First-principles data

## BaSrNH (R3m)
r²SCAN results
net magnetization: 0.0 μ_B/atom